Computed values

Q: What does r2SCAN+rVV10 give for Rb2KAgCl4 (Cmcm)?
A: The hole mass (along a) is 4.0 m_e and the hole mass (along c) is 7.3 m_e.

Task: estimate the DFT-r2SCAN result for PbLaPaO2 (I4mm).
Answer: volume 21.3 Å³ per atom

Task: estimate the DFT-r2SCAN result for Sc2RhPt (P4/mmm).
Answer: absorption of a small sphere in water (400 to 700 nm) 27 μm²/μm³ and absorption of a small sphere in water (700 to 1350 nm) 5.5 μm²/μm³

Task: estimate the r2SCAN+rVV10 result for Sr3AlP3 (Pnma).
Answer: formation energy -1.25 eV per atom